Simulation summary

P4mm PbTiO3(001) slab between two SrO-terminated SrRuO3(001) electrodes held at the same potential, 25 cation planes thick, ending in TiO2, cubic perovskite SrRuO3 strained to fit the film, abrupt single-domain model, planes counted from the interface that the polarization points away from
functional: r2SCAN+rVV10
remark: not checked against measurements
average atoms-in-molecules (AIM) charge per cation in cation layer 19: 2.31 e
average atoms-in-molecules (AIM) charge per cation in cation layer 20: 1.44 e
average atoms-in-molecules (AIM) charge per cation in cation layer 21: 2.31 e
average atoms-in-molecules (AIM) charge per cation in cation layer 22: 1.43 e
average atoms-in-molecules (AIM) charge per cation in cation layer 23: 2.30 e
average atoms-in-molecules (AIM) charge per cation in cation layer 24: 1.43 e